Computed values

When a (100) slab of NbV [Cmmm, no. 65] (4.8 Å slab) is calculated with DFT (PBE), the surface energy σ is 2.25 J m-2.

When a (100) slab of PtAuSn8 [C222, no. 21] (12.9 Å slab) is calculated with DFT (PBEsol) (remark: doubtful: the cells may differ in a second way, such as a distortion that only some of them made, so their differences needn't come from the stated change), the surface energy σ is 0.74 J m-2.

When a (10-10) slab of AgAl [P-3m1, no. 164] (7.7 Å slab) is calculated with DFT (PBE), the work function φ is 4.23 eV.

When a (010) slab of Ta3Ti [Cmmm, no. 65] (4.7 Å slab) is calculated with EAM (force field), the surface energy σ is 1.79 J m-2.

We ran DFT (PBEsol) on a (100) slab of W3Ge2Si4 [C2/m, no. 12] (11.9 Å slab) and found that its work function φ is 4.77 eV.

When a 2D slab of ordered In0.5Ga0.5S0.5Se0.5 [R3m, no. 160] (2 layers thick) is calculated with DFT (LDA) (remark: doubtful), the ionization potential (IP) is 6.32 eV.

When the (001) surface of MnFeGaAs [P21] (4.7 Å film) is calculated with DFT (PBEsol), the surface energy σ is 1.22 J m-2.

When a P_C center (site 8 of 8) in TiSiC2 [Cm, no. 8] (1/24 substitution) is calculated with DFT (r2SCAN), the calculated max. energy gap near EF is 0.642 eV and the calculated ε(lowest unoccupied) − ε(highest occupied) is 0.000 eV.

We ran DFT (PBEsol) on GeCSi6 [P-42m, no. 111] and found that its mean atomic volume is 17.5 Å3/atom.

When Pb substituting for Ga in Co3GaSnS2 [R-3m] (1 in 4) is calculated with DFT (PBE), the total spin magnetic moment of the cell is 1 Bohr magnetons and the largest on-site spin moment is 0.110 Bohr magnetons.

When a 2D slab of Pb3GeSe4 is calculated with HSE06@PBE (remark: doubtful), the conduction band minimum below the vacuum level is 2.92 eV.

We ran DFT (PBE) on an Ag_Ir center in TaIrCo2 [P4/mmm, no. 123] (1/8 substitution) and found that its substitutional energy is 1.97 eV.

When a Lu_Zr center (site 2 of 6) in YTiZr2 [P3m1, no. 156] (16.7% Lu substitution) is calculated with revPBE, the average DOS within approximately ±0.4 eV of the Fermi level is 1.330 states/eV per atom.

When a (100) slab of B19 TiPt (9.3 Å slab) is calculated with DFT (PBEsol) (remark: doubtful: it includes the strain energy of another functional's geometry), the surface energy σ is 2.14 J m-2.

When ZrMoTe8 [P422] is calculated with DFT (PBE) (remark: without LO-TO splitting), the highest phonon wavenumber at q = 0 (without LO–TO splitting) is 210 cm⁻¹.

When a (0001) slab of C40 NbSi2 [P6222, no. 180] (10.9 Å slab) is calculated with PET-OMAD-S (machine-learned potential), the surface energy σ is 2.13 J m-2.